First-principles data

Formula  Space group  System  Theory  Calculated energy band gap [eV]
K4SiGeP4  I222  -  HSE06  1.83
hexagonal Si$_3$C  #186  -  HSE06  0.00
hexagonal LuCuSi  #186  under biaxial strain of +3% in the (0001) plane, other dimensions fixed  PBEsol  0.00
trigonal Sc$_2$InN$_3$  #164  [0001] axis strained uniaxially by +1%  GW (G0W0 from r2SCAN)  2.02